DFT results

HSE06-D3(BJ)//r²SCAN+rVV10 gives the reaction Si2H6 → SiH2(SiH3)* + H* (opening one of the surface's Si-Si bonds) on Si(100)-(2×1), with one Cl on each dimer atom (1.18 nm² cell) (remark: not checked against measurements) an adsorbed-product state energy with respect to the isolated reactants of 0.52 eV.
r²SCAN on r²SCAN+rVV10 geometries predicts that a Si atom (bonded to 4 F, and to N of the surface) of intact adsorbed SiF4 on bare TiN(100) (coverage 0.86 per nm²) has a Bader charge on Si in the ground state of 3.23 e, a Q<sub>Bader</sub> of Si (final state, incl. core-hole charge) of 3.18 e and an extra electrons in the adsorbate's Bader volumes with the core hole relative to the ground state (overestimate of charge transfer) of 0.81.
r²SCAN predicts that (111) cleavage with Mn replacing Al atoms at the fracture plane in cubic Al [Fm-3m, no. 225] (Mn at the cleaved surface after relaxation, Mn areal density 3.63 nm⁻², i.e. 1 per 4 in-plane primitive cells, uncharged cell, interlayer spacing 2.30 Å at the cut) has a WF (of the face with Mn) of 4.11 eV.
HSE06 gives polar orthorhombic ZrO<sub>2</sub> (space group 29) with cation-site Y at 12.5% and compensating O vacancies on 3.12% of the O sublattice (fully relaxed, one Zr<sub>28</sub>Y<sub>4</sub>O<sub>62</sub> special quasirandom structure (SQS), single-domain, x_1 along the long axis and x_3 along P, with P referenced to fluorite) (remark: not checked against measurements; a more distorted form of the stress-free polar phase is lower) a piezoelectric tensor component e<sub>33</sub> of -0.73 C/m2, a piezoelectric tensor component e<sub>31</sub> of -0.70 C/m2, a piezoelectric tensor component e<sub>32</sub> of -1.11 C/m2, a piezoelectric tensor component e<sub>15</sub> of -0.04 C/m2 and a piezoelectric tensor component e<sub>24</sub> of 0.69 C/m2.
ωB97X-D3(BJ) gives gaseous IrH(CO)3⁺ (doublet, cation of: tricarbonylhydridoiridium) an Ir–H separation of 1.603 angstrom, a shortest center-to-ligand Ir-C distance of 1.980 angstrom, a longest Ir–C distance from the central atom to a ligand of 2.066 angstrom, a smallest angle between two Ir–C bonds at the same Ir atom of 96 °, a widest angle at iridium between two Ir–C bonds of 167 ° and a smallest C–Ir–H valence angle of 84 °.
transition-state theory on optB88-vdW//r²SCAN+rVV10 predicts that MoCl5 adsorbed on Cu2O(100) with 5.6 bridging OH per nm² (a model of copper's native oxide) (1.43 nm² cell, gas at 10 Pa) (remark: not checked against measurements; an electron probably moves on adsorption; includes a rearrangement of the surface) has a log10(equilibrium coverage) of the molecularly adsorbed species at 250 °C, as a fraction of sites and with reactions neglected of 0.0.
r²SCAN-D4//PBE0-D3(BJ) predicts that the gas-phase reaction CdEt2 → CdHEt + C2H4 (remark: not checked against measurements) has a ΔH<sub>rxn</sub> at 298 K of 94.5 kJ mol⁻¹.
r²SCAN with HSE06 band edges + a polaron self-interaction correction gives a B-for-Y substitution in cubic Y<sub>2</sub>O<sub>3</sub> (8a site, CN = 6 (O), d<sub>avg</sub> = 2.28 Å) (remark: the host's gap may be too narrow; the carriers probably lie mostly on the host's atoms) a (+1/0) defect level above the top of the valence band of 1.37 eV and a (+1/0) defect level below the bottom of the conduction band of 4.28 eV.